| Crystal | Space group | Case | Functional | Remark | Result |
|---|---|---|---|---|---|
| diamond cubic silicon | - | substitutional indium neighboring substitutional tin, charge 0, spin 1/2, about C3v symmetry, nucleus: Si with 4 Si at 2.34 to 2.36 Å, 7.87 Å from the atom with the most spin, mean of 3 alike | r2SCAN on HSE06 geometries | - | spin density integrated over the atom's Voronoi cell 0.013 electrons |
| CsAgCl3 | I4/mmm | cell and coordinates from the r²SCAN meta-GGA | PBEsol + Boltzmann transport with a constant relaxation time | the same calculation in r2SCAN missed its lab check on Hall coefficients for a constant mean free path; without dispersion, so weakly bound layers or chains may lie too far apart; the mean Hall coefficient's sign depends on the scattering that is assumed; so anisotropic that a polycrystal's value can lie far from the mean | ordinary RH (B ∥ a, B → 0, 295 K) 27.5 ×10⁻¹⁰ m³/C; ordinary part of the weak-field Hall coefficient at 295 K for H//c (RH < 0 if electron-like) -28.5 ×10⁻¹⁰ m³/C; direction-averaged ordinary low-field Hall coefficient RH at 295 K (negative for electrons) 8.85 ×10⁻¹⁰ m³/C |
| gaseous FeOBr2⁻ | - | sextet, anion of: dibromooxoiron | ωB97X-D3(BJ) | - | Hirshfeld charge q(Fe) 0.32 e; Hirshfeld charge q(O) -0.49 e; partial charge per Br atom (Hirshfeld) -0.42 e; Hirshfeld spin density on Fe 3.92; Hirshfeld spin density on O 0.80; spin population (Hirshfeld) of each bromine atom 0.14 |
| amorphous HfO2 surface bearing 6.7 OH groups per nm² | - | HfCl4 adsorbed on a full inhibitor layer of (dimethylamino)trimethylsilane (bound by SiMe3(NMe2) + H* → SiC3H9* + C2H7N; 2.5 per nm²), less one molecule per cell,, 1.19 nm² periodic slab, gas held at 10 Pa | transition-state theory on optB88-vdW//r2SCAN+rVV10 | not checked against measurements; one patch of a glass that a learned potential made; with estimated vibrations | log10 of the equilibrium fractional coverage by the intact molecule at 250 °C, ignoring reactions 0.0 |
| α-Al2O3 (surface orientation (0001), no adsorbates) | - | ordered monolayer of the carboxylic acid C13H26O2 (R-COOH → RCOO* + H*, R = dodecyl, H* on a surface anion), 2-molecule cell, 3.41 molecules/nm² | rev-vdW-DF2 | this kind of calculation missed its lab check | ML thickness (top atom of uncoated substrate to top atom of film, leaving out H) 12.1 Å |
| outward diffusion of H at the Ru(0001) surface | - | the most weakly bound atom of an adsorbed layer of 15.7 H atoms/nm² (9 per cell), with the others left on the surface, from its most stable site up to 2.15 Å deep to that on the surface | r2SCAN+rVV10 on rescaled rev-vdW-DF2 geometries | not checked against measurements | ZPE-uncorrected overall barrier 0.07 eV |
| polar orthorhombic (Pca21) HfO2 with Ti on 6.25% of the cation sites | - | (111) film at +2% biaxial strain, one quasi-random Hf30Ti2O64 cell, single domain, axis 1 the long one and 3 along the polarization as counted from fluorite | LDA | not checked against measurements | piezoelectric tensor component e33 -1.85 C/m²; piezoelectric tensor component e31 -2.91 C/m²; piezoelectric tensor component e32 -2.08 C/m²; piezoelectric tensor component e15 -0.51 C/m²; piezoelectric tensor component e24 0.64 C/m² |
| SiFI3* dissociation into SiI3* and F* on the Si-terminated C49-TiSi2(021) surface (a < c < b) | - | - | harmonic transition-state theory on rev-vdW-DF2 | this method missed its lab check on barriers; the surface itself rearranges; an adsorbate has partly split; the path may rise further; only an estimate, as no saddle converged | log10(k_rev/s⁻¹) at 300 °C, per site at unit coverages 4.3 |
| isolated slab with 6 metal-atom layers built from bulk non-polar Pbcn Hf0.5Zr0.5O2 in the (100) orientation | - | indexing cell: 4.9 × 5.7 × 5.2 Å, cation order: alternating Hf/Zr planes, biaxial strain: +1.5%, adsorbates: none | r2SCAN+rVV10 | not checked against measurements | separation of cation layers 1 and 2 (layer 1 outermost, mean of the two faces) 2.420 Å; separation of cation layers 2 and 3 (layer 1 outermost, mean of the two faces) 2.435 Å; separation of cation layers 3 and 4 (layer 1 outermost, mean of the two faces) 2.431 Å |
| amorphous SiO2 with 4.1 OH per nm² | - | band of the O-H stretch of OH bonded to Si (2 modes per cell) at the reacting site before the step O-H* + SiH2I2 → O-SiH2I* + HI, 1.5 nm² cell | PBEsol | not checked against measurements; one small patch, and a learned potential made the glass; rough, from few k-points | IR intensity per cell summed over both in-plane directions 160 km/mol |
| bare Mo(110) versus amorphous SiO2 with 4.1 OH per nm² | - | initial uptake of MoCl5 after the inhibitor (dimethylamino)trimethylsilane (100 Pa; a layer with a one-molecule gap in each cell wherever it stays), precursor at 10 Pa | transition-state theory on r2SCAN+rVV10 (no better than guessing on published processes) | this method missed its lab check on sticking probabilities; first steps on ideal surfaces, not a film's selectivity; one patch of a glass that a learned potential made; the slab has a lower form; this approach missed its lab check on selectivity; uptake on Mo(110) may be too high | log10 of the relative uptake rate on Mo(110) versus SiO2 at 250 °C 6.2 |
| F solute at the Σ3 (112)[1-10] STGB in fcc Rh | - | one segregated atom for every 0.71 nm² of boundary | RPBE | only its sign in r2SCAN was checked against measurements | Rice-Wang change in cleavage work per impurity atom (negative when embrittling), impurity at its minimum-energy site on either cleaved surface -3.23 eV |
| Al vacancy on Al-terminated θ-CuAl2(110) | - | most stable of the surface-atom displacements tried in the original surface cell | RPBE + transition-state theory with r2SCAN vibrations | the same calculation in r2SCAN missed its lab check on pure metals' adatoms; the path runs obliquely to this direction | log10 of the single-defect diffusivity in the [1-11] direction in cm² s⁻¹ at 300 °C -7.8; log10 surface mass diffusivity δD [cm³/s], stoichiometric crystal, [1-11] direction, 100 °C -23.5; log10 surface mass diffusivity δD [cm³/s], stoichiometric crystal, [1-11] direction, 300 °C -19.0; log10 surface mass diffusivity δD [cm³/s], stoichiometric crystal, [1-11] direction, 400 °C -17.8 |
| C11b WSi2(110) / one sheet of graphene / C11b WSi2(110) junction | - | layers listed bottom up, coincidence at 4:13:4 surface cells, strain ≤ 1.2%, successive twists 16° then 16° between close-packed directions, zigzag direction for the 2D sheet | r2SCAN+rVV10 | the same calculation in r2SCAN missed its lab check; an idealized interface; a lower structure may exist | work of adhesion (between the graphene and the upper WSi2) 0.50 J/m² |
| Si46N32C26H28 model of a-SiCN:H at 21 at% H | - | one HCl molecule, energetically preferred site in one glass model, centered 2.33 Å from the nearest atom of the unperturbed network, closest approach H–H at 1.31 Å | r2SCAN on r2SCAN+rVV10 geometries | not checked against measurements; the glass is a bond-switching model; for the intact gas, which may also react with the glass | E(host + dissolved gas) − E(host) − E(free gas) 0.05 eV |
| TiCl4 on unpassivated, bare Ta(110) | - | undissociated, 0.81 molecules/nm² | r2SCAN+rVV10 | - | length of the shortest adsorbate-to-surface Ti-Ta bond 2.63 Å; length of the shortest adsorbate-to-surface Cl-Ta bond 2.65 Å; largest change in Ti-Cl bond length on adsorption 0.301 Å |